Calculated properties

| Crystal | Space group | System | Functional | Remark | Result |
|---|---|---|---|---|---|
| native cobalt oxide, modelled as wurtzite CoO(0001) with 5.7 bridging OH/nm² | - | reaction [C4H9S]* + Hf(NMe2)4 → NMe2* + [C4H9S]Hf(NMe2)3 (Hf(NMe2)4 = tetrakis(dimethylamido)hafnium) at a full inhibitor layer of butanethiol (bound by BuSH + OH* → C4H9S* + H2O; 5.7 per nm²), supercell area of 1.40 nm² | rev-vdW-DF2//r2SCAN+rVV10 | not checked against measurements; from a constrained structure, not a true saddle; this method nearly closes the oxide's gap | TS energy relative to separated reactants 7.92 eV; activation barrier from the adsorbed state 8.42 eV |
| NiSi | Pnma, no. 62 | interstitial F atom, another low-energy site, F with 1 Si and 3 Ni neighbors, 1.02 Å from the nearest ideal Si lattice position | RPBE on rescaled r2SCAN geometries | not checked against measurements | relative energy (above r2SCAN's most stable site, which has F next to 1 Si and 2 Ni, host Si displaced off the lattice sites; without zero-point energy) 0.12 eV |
| gaseous InFI2 | - | name: fluorodiiodoindium | binary-encounter-Bethe (BEB) theory on Hartree-Fock orbitals with an ωB97M-V threshold | not checked against measurements | ionization rate constant K_iz for Maxwellian electrons at T_e = 2 eV 4.9e-16 m³/s; ionization rate constant K_iz for Maxwellian electrons at T_e = 3 eV 3.9e-15 m³/s; ionization rate constant K_iz for Maxwellian electrons at T_e = 5 eV 2.4e-14 m³/s; ionization rate constant K_iz for Maxwellian electrons at T_e = 10 eV 1.1e-13 m³/s |
| a-SiO2 (4.1 OH/nm²) | - | reaction O-H* + CoCp2 → O-Co(C5H5)* + CpH (CoCp2 = bis(cyclopentadienyl)cobalt) at a full inhibitor layer of bis(dimethylamino)dimethylsilane (bound by SiMe2(NMe2)2 + H* → SiC4H12N* + C2H7N; 2.1 per nm²), less one molecule per cell,, supercell area of 1.45 nm² | HSE06-D3(BJ)//r2SCAN+rVV10 | not checked against measurements; from a constrained structure, not a true saddle; one patch of a glass that a learned potential made; the reference layer relaxed to a lower form; the slab has a lower form | TS energy relative to separated reactants 0.95 eV; activation barrier from the adsorbed state 1.70 eV; shift of the transition-state energy by the inhibitor, inhibited less uninhibited surface, each at its best site 0.81 eV |
| surface reaction Ti(NH3)I4_ads → Ti(NH2)I4_ads + H_ads on TiN(100), N/Ti termination | - | - | optB88-vdW//rev-vdW-DF2 | the same calculation in rev-vdW-DF2 missed its lab check | E_a from the adsorbed reactant 1.64 eV |
| gas-phase reaction IrCl(PF3)2 → Ir(PF3)2 + Cl | - | - | PBE0-D3(BJ) | not checked against measurements | reaction enthalpy for bond cleavage at 298 K 430.3 kJ/mol; reaction entropy at 298 K and 1 bar 153 J/(mol K) |
| B3 AlP | - | interstitial H atom, net charge +1 e | HSE06 | - | minimum hydrogen–phosphorus separation r_min 1.42 Å; minimum hydrogen–aluminum separation r_min 1.88 Å; H–Al distance to the 2nd nearest Al atom 2.89 Å; 2nd to 3rd shortest H–P interatomic distance 3.06 Å; H–Al distance (3rd to 4th nearest Al atoms) 3.09 Å |
| β-Si3N4(0001) with 6.0 Si-H and 6.0 NH per nm² | - | recoil ejection of H from the surface, kick along the outward normal to the H atom, which has 1 H-Si bond to the surface and is outermost, 1.50 nm² cell at 0 K, one trajectory after a recoil of 4.375 eV | r2SCAN molecular dynamics | - | normal translational energy E_n of H at time 1.94 fs 3.37 eV; normal translational energy E_n of H at time 4.3 fs 1.90 eV; normal translational energy E_n of H at time 7.55 fs 0.89 eV; normal translational energy E_n of H at time 11.97 fs 0.48 eV; normal translational energy E_n of H at time 17.65 fs 0.28 eV |
| a-Al2O3 (7.2 OH/nm²) | - | full inhibitor layer of octylphosphonic acid (bound by OctPO3H2 → OctPO3H2*), in-plane cell area 1.11 nm², areal density of 4.5 molecules/nm² | transition-state theory on rev-vdW-DF2//r2SCAN+rVV10 | r2SCAN+rVV10 missed its lab check on layers' densities and losses; one patch of a glass that a learned potential made; some protons have moved; the slab has a lower form | decadic logarithm of the molecular desorption rate constant in s⁻¹ at 150 °C 1.7; decadic logarithm of the molecular desorption rate constant in s⁻¹ at 250 °C 5.7; decadic logarithm of the molecular desorption rate constant in s⁻¹ at 350 °C 8.4; decadic logarithm of the molecular desorption rate constant in s⁻¹ at 450 °C 10.4 |
| amorphous InGaZnO_x (In/Ga/Zn molar ratio 1/1/4) | - | O atom (neighbours Zn at 2.01 Å (which has 4 O), Zn at 2.02 Å (4 O), Zn at 2.05 Å (4 O), Zn at 2.07 Å (4 O); 1.93 Å from the defect) at an O vacancy (charge +2; the missing O was bonded to 4 Zn; nearest metals Zn at 2.0 Å, Zn at 2.1 Å, Zn at 2.2 Å, Zn at 2.8 Å and Zn at 3.3 Å), convolved with a 1 eV broadening function, energies calibrated on the observed peak of ZnO | r2SCAN with a full core hole | such values missed their lab check; a learned potential made the glass | rising-edge energy at 0.25 Mb in the O K-edge absorption spectrum 531.56 eV; center of mass of the O K-edge XAS spectrum between 528 and 548 eV 538.53 eV; position of the 1st of 3 absorption peaks at the O K edge 534.5 eV; position of the 2nd of 3 oxygen K-edge absorption peaks 538.4 eV; energy of the 3rd of 3 peaks in the O K-edge XAS spectrum 542.2 eV |
| RP Ca3Hf2O7 | - | (001) film at -2% biaxial strain, space group Cmc21, the ideal Ruddlesden-Popper cell's axes a ≤ b | r2SCAN+rVV10 | not checked against measurements | lattice constant a 3.923 Å; cell parameter along the b axis 3.923 Å; unit-cell edge length c 20.097 Å; V_f.u. 154.64 Å³; ⟨B–X–B⟩ angle (B = octahedral cation, X = bridging anion) 146.0 ° |
| MgO | - | complex formed by the Mg vacancy and a Li dopant on a Mg site, ground-state configuration in each charge state | r²SCAN | the supercell may bias an open shell's anisotropy; not checked against measurements | lowest principal value of the elastic dipole tensor for q = -1, E_F = E_VBM (positive = expansive) 0.2 eV; intermediate principal value of the elastic dipole tensor (positive = expansive) for charge state -1, Fermi level at the VBM 1.2 eV; largest principal elastic dipole component, q = -1, Fermi level referenced to and set at the VBM (positive sign for lattice dilation) 2.0 eV |